Formula, Symmetry, System, Functional, Remark, Electron affinity [eV]
orthorhombic LiCs2Sb, #63, "(010) slab, 13.1 Å film", HISS, -, 2.26
monoclinic Pt2S3Se, #8, "nanosheet, 2 layers", r2SCAN+D3(BJ), doubtful, 5.14
tetragonal CrBaS2, #129, "(100) slab, 6.8 Å film", HSE06, doubtful, 2.88
trigonal Ga3InN2As2, #156, "(11-20) slab, 5.4 Å film", PBEsol, -, 4.52
monoclinic SnTi2Hf2S10, #12, "nanosheet, 2 layers", r2SCAN+rVV10+SOC, -, 5.74
monoclinic ZnLiKTe2, #12, "(100) slab, 12.0 Å film", r2SCAN, -, 2.37
tetragonal MoCs2OBr5, #107, "(100) slab, 15.0 Å film", r2SCAN+D3(BJ), -, 4.57
tetragonal VN, #109, "(110) slab, 6.6 Å film", HSE06, -, 2.57